Q: What does transition-state theory on optB88-vdW//r²SCAN+rVV10 give for the reaction Mo(NtBu)2(NMe2)2 → Mo(NtBu)(NMe2)2* + NtBu* (Mo(NtBu)2(NMe2)2 = bis(tert-butylimido)bis(dimethylamido)molybdenum) at a full inhibitor layer of acetic acid (bound by AcOH → C2H3O* + O* + ½ H2; 3.9 per nm²) on bare Mo(110) slab (lateral cell area 1.54 nm², under 10 Pa of gas) (remark: not checked against measurements; an unconfirmed saddle; the inhibitors move aside, over an unknown barrier; the product can fall back, so it assumes a further step that takes 1 s; with estimated vibrations)?
A: The log10 of the net rate per site in s⁻¹, ignoring competing reactions (150 °C) is -11.2, the log10 of the net rate per site in s⁻¹, ignoring competing reactions (250 °C) is -10.4 and the log10 of the net rate per site in s⁻¹, ignoring competing reactions (350 °C) is -11.4.

Q: What does transition-state theory on rev-vdW-DF2//r²SCAN+rVV10 give for the reaction HfCl4 → HfCl3* + Cl* at a full inhibitor layer of diethyl sulfide (bound by Et2S → C4H9S* + ½ H2; 2.7 per nm²) on bare Cu(111) slab (lateral cell area 1.48 nm², under 10 Pa of gas) (remark: not checked against measurements; a higher saddle may lie on the way; the inhibitors move aside, over an unknown barrier; the product can fall back, so it assumes a further step that takes 1 s; with estimated vibrations)?
A: The log10 of the net rate per site in s⁻¹, ignoring competing reactions (150 °C) is -7.6, the log10 of the net rate per site in s⁻¹, ignoring competing reactions (250 °C) is -8.4 and the log10 of the net rate per site in s⁻¹, ignoring competing reactions (350 °C) is -9.0.

Q: What does transition-state theory on r²SCAN+rVV10 give for the reaction Ru(dmbd)(CO)3 → Ru(dmbd)(CO)3* (between the inhibitors; Ru(dmbd)(CO)3 = tricarbonyl(2,3-dimethylbutadiene)ruthenium) at a full inhibitor layer of pyridine (bound by pyridine → pyridine*; 2.5 per nm²) on bare Ru(0001) slab (lateral cell area 1.57 nm², under 10 Pa of gas) (remark: not checked against measurements; from a constrained structure, not a true saddle; other bonds change too; the inhibitors move aside, over an unknown barrier; the top may be a constrained point on the way into the layer; with estimated vibrations)?
A: The log10 of the net rate per site in s⁻¹, ignoring competing reactions (150 °C) is -17.6, the log10 of the net rate per site in s⁻¹, ignoring competing reactions (250 °C) is -14.8 and the log10 of the net rate per site in s⁻¹, ignoring competing reactions (350 °C) is -12.8.

Task: estimate the transition-state theory on ωB97M-V//r²SCAN+rVV10 result for the reaction O-H* + MoO2Cl2 → O-MoO2Cl* + HCl at a full inhibitor layer of trimethoxy(propyl)silane (bound by Si(nPr)(OMe)3 + H* → SiC5H13O2* + CH4O; 1.6 per nm²), less one molecule per cell, on amorphous Ta2O5 film surface with an areal OH density of 4.7/nm² (lateral cell area 1.27 nm², under 10 Pa of gas) (remark: not checked against measurements; an unconfirmed saddle; one patch of a glass that a learned potential made; the slab has a lower form; with estimated vibrations).
Answer: log10 of the net rate per site in s⁻¹, ignoring competing reactions (250 °C) 3.7, log10 of the net rate per site in s⁻¹, ignoring competing reactions (400 °C) 3.1 and log10 of the net rate per site in s⁻¹, ignoring competing reactions (550 °C) 2.6

Task: estimate the transition-state theory on optB88-vdW//r²SCAN+rVV10 result for the reaction [C4H9O3P]H* + Ru(EtCp)2 → [C4H9O3P]Ru(EtCp)* + EtCpH (Ru(EtCp)2 = bis(ethylcyclopentadienyl)ruthenium) at a full inhibitor layer of butylphosphonic acid (bound by BuPO3H2 + OH* → PC4H10O3* + H2O; 3.3 per nm²), less one molecule per cell, on amorphous HfO2 film surface with an areal OH density of 6.7/nm² (lateral cell area 1.19 nm², under 10 Pa of gas) (remark: not checked against measurements; from a constrained structure, not a true saddle; one patch of a glass that a learned potential made; with estimated vibrations).
Answer: log10 of the net rate per site in s⁻¹, ignoring competing reactions (150 °C) -21.4, log10 of the net rate per site in s⁻¹, ignoring competing reactions (250 °C) -15.0 and log10 of the net rate per site in s⁻¹, ignoring competing reactions (350 °C) -12.3

Task: estimate the transition-state theory on r²SCAN+rVV10 result for the reaction [C2H3O2]* + Ru(EtCp)2 → EtCp* + [C2H3O2]Ru(EtCp)* (Ru(EtCp)2 = bis(ethylcyclopentadienyl)ruthenium) at a full inhibitor layer of acetic acid (bound by AcOH → C2H3O2* + ½ H2; 6.8 per nm²) on bare Co(0001) (1.47 nm² cell, gas at 10 Pa) (remark: not checked against measurements; a surface atom is drawn up, over an unknown barrier; from a constrained structure, not a true saddle; the final products' energy is unknown; with estimated vibrations).
Answer: log10 of the net rate per site in s⁻¹, ignoring competing reactions (150 °C) -69.5, log10 of the net rate per site in s⁻¹, ignoring competing reactions (250 °C) -56.5 and log10 of the net rate per site in s⁻¹, ignoring competing reactions (350 °C) -47.6

Q: What does transition-state theory on r²SCAN+rVV10 give for the reaction Ru(acac)2(CO)2 → Ru(acac)2(CO)* + CO (Ru(acac)2(CO)2 = bis(acetylacetonato)dicarbonylruthenium) at a full inhibitor layer of acetic acid (bound by AcOH + OH* → C2H3O2* + H2O; 3.4 per nm²) on amorphous SiO2 film surface with an areal OH density of 4.1/nm² (lateral cell area 1.45 nm², under 10 Pa of gas) (remark: not checked against measurements; an unconfirmed saddle; crowded by its periodic images; one patch of a glass that a learned potential made; the separated products may be too high; the slab has a lower form; with estimated vibrations)?
A: The log10 of the net rate per site in s⁻¹, ignoring competing reactions (150 °C) is -18.6, the log10 of the net rate per site in s⁻¹, ignoring competing reactions (250 °C) is -15.8 and the log10 of the net rate per site in s⁻¹, ignoring competing reactions (350 °C) is -13.8.

Task: estimate the transition-state theory on optB88-vdW//r²SCAN+rVV10 result for the reaction [C4H9S]* + W(CO)6 → [C4H9S]W(CO)5* + CO at a full inhibitor layer of butanethiol (bound by BuSH → C4H9S* + ½ H2; 5.6 per nm²), less one molecule per cell, on clean TiN(100) (lateral cell area 1.78 nm², under 10 Pa of gas) (remark: not checked against measurements; a higher saddle may lie on the way; a structure isn't fully relaxed; an unconfirmed saddle; other bonds change too; the reference layer relaxed to a lower form; the separated products may be too high; with estimated vibrations).
Answer: log10 of the net rate per site in s⁻¹, ignoring competing reactions (150 °C) -31.1, log10 of the net rate per site in s⁻¹, ignoring competing reactions (250 °C) -25.5 and log10 of the net rate per site in s⁻¹, ignoring competing reactions (350 °C) -21.7

Task: estimate the transition-state theory on r²SCAN+rVV10 result for the reaction [S]* + HfCp(NMe2)3 → NMe2* + [S]Hf(C5H5)(NMe2)2* (HfCp(NMe2)3 = (cyclopentadienyl)tris(dimethylamido)hafnium) at a full inhibitor layer of butanethiol (bound by BuSH → C4H9* + S* + ½ H2; 2.7 per nm²) on bare W(110) (1.48 nm² cell, gas at 10 Pa) (remark: not checked against measurements; from a constrained structure, not a true saddle; the product can fall back, so it assumes a further step that takes 1 s; with estimated vibrations).
Answer: log10 of the net rate per site in s⁻¹, ignoring competing reactions (150 °C) -26.7, log10 of the net rate per site in s⁻¹, ignoring competing reactions (250 °C) -25.5 and log10 of the net rate per site in s⁻¹, ignoring competing reactions (350 °C) -24.6

Task: estimate the transition-state theory on rev-vdW-DF2//r²SCAN+rVV10 result for the reaction BuSH → SBu* + H* (by S-H scission; BuSH = butanethiol) on amorphous InGaZnO4 film surface with an areal OH density of 6.9/nm² (lateral cell area 1.16 nm², under 10 Pa of gas) (remark: this method missed its lab check on sticking probabilities; a lower path may exist; one patch of a glass that a learned potential made; the product can fall back, so it assumes a further step that takes 1 s; the slab has a lower form; with estimated vibrations).
Answer: log10 of the net rate per site in s⁻¹, ignoring competing reactions (150 °C) 2.8, log10 of the net rate per site in s⁻¹, ignoring competing reactions (250 °C) 1.4, log10 of the net rate per site in s⁻¹, ignoring competing reactions (350 °C) -1.0 and log10 of the net rate per site in s⁻¹, ignoring competing reactions (450 °C) -2.8

Task: estimate the transition-state theory on ωB97M-V//r²SCAN+rVV10 result for the reaction N-H* + HfCl4 → N-HfCl3* + HCl at a full inhibitor layer of trichloro(propyl)silane (bound by Si(nPr)Cl3 + H* → SiC3H7Cl2* + HCl; 2.6 per nm²) on amorphous Si3N4 with 4.3 NH2 and 4.3 NH per nm² (1.16 nm² cell, gas at 10 Pa) (remark: not checked against measurements; an unconfirmed saddle; its edge-sharing tetrahedra may be unusually reactive; one patch of a glass that a learned potential made; the slab has a lower form; with estimated vibrations).
Answer: log10 of the net rate per site in s⁻¹, ignoring competing reactions (150 °C) -17.0, log10 of the net rate per site in s⁻¹, ignoring competing reactions (250 °C) -14.1 and log10 of the net rate per site in s⁻¹, ignoring competing reactions (350 °C) -12.1

Task: estimate the transition-state theory on optB88-vdW//r²SCAN+rVV10 result for the reaction [C6H4N3]* + MoCl5 → Cl* + [C6H4N3]MoCl4 at a full inhibitor layer of benzotriazole (bound by benzotriazole + OH* → C6H4N3* + H2O; 3.6 per nm²), less one molecule per cell, on amorphous Al2O3 film surface with an areal OH density of 7.2/nm² (lateral cell area 1.11 nm², under 10 Pa of gas) (remark: not checked against measurements; from a constrained structure, not a true saddle; one patch of a glass that a learned potential made; the slab has a lower form; the true top may be higher; with estimated vibrations).
Answer: log10 of the net rate per site in s⁻¹, ignoring competing reactions (250 °C) -2.6, log10 of the net rate per site in s⁻¹, ignoring competing reactions (400 °C) -1.6 and log10 of the net rate per site in s⁻¹, ignoring competing reactions (550 °C) -1.6

Q: What does transition-state theory on HSE06-D3(BJ)//r²SCAN+rVV10 give for the reaction Mo(cht)(CO)3 → C10H7MoO3* + H* (by C-H scission; Mo(cht)(CO)3 = tricarbonyl(cycloheptatriene)molybdenum) on Cu native-oxide surrogate, Cu2O(100) with 5.6 bridging OH per square nanometer (lateral cell area 1.43 nm², under 10 Pa of gas) (remark: r2SCAN+rVV10 missed its lab check on sticking probabilities; a by-product's leaving isn't counted; the product can fall back, so it assumes a further step that takes 1 s; with estimated vibrations)?
A: The log10 of the net rate per site in s⁻¹, ignoring competing reactions (150 °C) is -18.4, the log10 of the net rate per site in s⁻¹, ignoring competing reactions (250 °C) is -17.8, the log10 of the net rate per site in s⁻¹, ignoring competing reactions (350 °C) is -17.4 and the log10 of the net rate per site in s⁻¹, ignoring competing reactions (450 °C) is -17.1.

Task: estimate the transition-state theory on r²SCAN+rVV10 result for the reaction RuEt(CO)2* + H2 → RuH(CO)2* + C2H6 (with further changes of bonds) on Si(100)-(2×1), with one H on each dimer atom, carrying the product of Si-H* + RuCpEt(CO)2 → Si-RuEt(CO)2* + CpH (lateral cell area 1.18 nm², under 10 Pa of gas) (remark: not checked against measurements; a lower path may exist; includes a rearrangement of the surface; other bonds change too).
Answer: log10 of the net rate per site in s⁻¹, ignoring competing reactions (150 °C) 2.7, log10 of the net rate per site in s⁻¹, ignoring competing reactions (250 °C) 2.7, log10 of the net rate per site in s⁻¹, ignoring competing reactions (350 °C) 2.7 and log10 of the net rate per site in s⁻¹, ignoring competing reactions (450 °C) 2.7

Q: What does transition-state theory on r²SCAN+rVV10 give for the reaction BuSH → SBu* + H* (by S-H scission; BuSH = butanethiol) on hydroxylated (0001) face of hexagonal wurtzite ZnO with OH in bridging positions at 5.6 groups per nm² (lateral cell area 1.08 nm², under 10 Pa of gas) (remark: this method missed its lab check on sticking probabilities; includes a rearrangement of the surface; no saddle was found; other bonds change too; the polar slab has an unscreened field; the product can fall back, so it assumes a further step that takes 1 s)?
A: The log10 of the net rate per site in s⁻¹, ignoring competing reactions (150 °C) is 4.4, the log10 of the net rate per site in s⁻¹, ignoring competing reactions (250 °C) is 4.2, the log10 of the net rate per site in s⁻¹, ignoring competing reactions (350 °C) is 1.6 and the log10 of the net rate per site in s⁻¹, ignoring competing reactions (450 °C) is -0.6.

Q: What does transition-state theory on r²SCAN+rVV10 give for the reaction MoO2Cl* + H2 → MoHOCl(OH)* on amorphous MoO3 with 4.1 OH per nm² (a model of molybdenum's native oxide), carrying the product of O-H* + MoO2Cl2 → O-MoO2Cl* + HCl (lateral cell area 1.46 nm², under 10 Pa of gas) (remark: not checked against measurements; one patch of a glass that a learned potential made; the precursor's own reaction is doubtful; the product can fall back, so it assumes a further step that takes 1 s)?
A: The log10 of the net rate per site in s⁻¹, ignoring competing reactions (150 °C) is -14.8, the log10 of the net rate per site in s⁻¹, ignoring competing reactions (250 °C) is -13.3, the log10 of the net rate per site in s⁻¹, ignoring competing reactions (350 °C) is -12.9 and the log10 of the net rate per site in s⁻¹, ignoring competing reactions (450 °C) is -12.5.

Q: What does transition-state theory on optB88-vdW//r²SCAN+rVV10 give for the reaction O-[C6H11]* + Hf(NMe2)4 → O-Hf(NMe2)3* + [C6H11]NMe2 (Hf(NMe2)4 = tetrakis(dimethylamido)hafnium) at a full inhibitor layer of 3-hexyne (bound by hexyne + H* → C6H11*; 2.7 per nm²), less one molecule per cell, on amorphous TiO2 film surface with an areal OH density of 4.1/nm² (lateral cell area 1.46 nm², under 10 Pa of gas) (remark: not checked against measurements; one patch of a glass that a learned potential made; with estimated vibrations)?
A: The log10 of the net rate per site in s⁻¹, ignoring competing reactions (150 °C) is -0.1, the log10 of the net rate per site in s⁻¹, ignoring competing reactions (250 °C) is -1.2 and the log10 of the net rate per site in s⁻¹, ignoring competing reactions (350 °C) is -1.9.